- alpha-quartz SiO$_2$ (P3$_2$21): BKS (force field) relative energy E$_{rel}$ (reference: P43212 structure) -56.81 meV atom⁻¹
- diamond-cubic Ge (Fd-3m): MS2 (remark: doubtful: it includes the strain energy of another functional's geometry) relative energy E$_{rel}$ (reference: P43212 structure) -127.2 meV atom⁻¹